crystal & symmetry & theory & remark & ΔH$_{mix}$ relative to ScZr$_{2}$Zn$_{3}$ (P4/mmm) and ScHf$_{2}$Zn$_{3}$ (P4/mmm) [meV atom⁻¹] \\
\hline
Hf1 Sc1 Zn3 Zr1 & I4/mmm, tetragonal & vdW-DF3-opt1 & doubtful: it includes the strain energy of another functional's geometry & 0.458 \\